Computed values

| Compound | Symmetry | Theory | ρλ along the worst axis [×10⁻¹⁶ Ω m²] |
|---|---|---|---|
| La8Sb3AsTe4 | R-3m | r2SCAN+rVV10 | 27.8 |
| Sm2Pt6P3 | I41/amd | r²SCAN | 133 |